crystal & case & method & remark & nuclear quadrupole coupling constant C_Q of ¹⁷O [MHz] & η$_Q$ \\
\hline
low-density a-InGaZnO$_4$ (ρ = 5.24 g/cm³) & O atom (bonded to 1 Ga and 2 Zn at 1.84 to 1.93 Å), quenched sample no. 2, free of defects & DFT-r2SCAN & such values missed their lab check; a learned potential made the glass & 4.11 & 0.26 \\